Li2RuO3 (lithium ruthenate) (space group #11); r²SCAN (remark: the magnetic order is undecided); maximum on-site magnetic moment 0.58 μ_B; saturation magnetic polarisation Js 0.22 T; Fermi-level spin polarization magnitude 100 %; energy of the lowest non-ferromagnetic order relative to the ferromagnetic state -1 meV per magnetic atom
(10-10)-oriented GeI3 surface (space group #148); r2SCAN+rVV10; surface formation energy 0.1 J/m2
L12 Mn3Sb (space group Pm-3m); r²SCAN; density 7.31 g/cm^3; signed distance to the hull of all other phases (positive above) 57 meV/atom; E_coh 3.13 eV/atom; total DOS at the Fermi energy 0.75 per eV per atom
Pb2HfTiO6 (space group #107); r²SCAN; density 9.15 g/cm^3; signed distance to the hull of all other phases (positive above) 26 meV/atom; E_coh 6.01 eV/atom